Simulation summary

With PET-OMAD-S (machine-learned potential), we obtain for orthorhombic Ga₄Al₃N₂As₅ (space group Imm2, orthorhombic) a K0 of 86 GPa. Calculations on Zr3PtNiAgAl3 (space group P-6) with MACE-MPA-0 (machine-learned potential) yield an elastic modulus C44 of 67.96 GPa, a Poisson's ratio from the Hill-averaged bulk and shear moduli of 0.349, a longitudinal wave velocity of the polycrystalline aggregate of 4.952 km s⁻¹, a speed of sound (shear waves, polycrystal) of 2.384 km s⁻¹ and a Debye temperature from elastic constants of 306.6 K. Calculations on orthorhombic Co₅CuTi₆ (space group Cmmm, orthorhombic) with DFT (PBEsol) yield a lattice parameter along the a axis of 4.166 Å, a b-axis lattice constant of 12.51 Å, a lattice constant c of 5.939 Å, a mass per unit volume of 6.927 g cm⁻³, an average distance from each atom to its closest neighbor of 2.541 Å and a minimum first-shell coordination distance d_min of Ti of 2.532 Å. Calculations on rhombohedral Co₅In₂Ni (space group R3m, rhombohedral) (-1% (101̄0) biaxial strain) with hybrid DFT (HSE06) yield a magnetic moment of 1.33 Bohr magnetons per atom.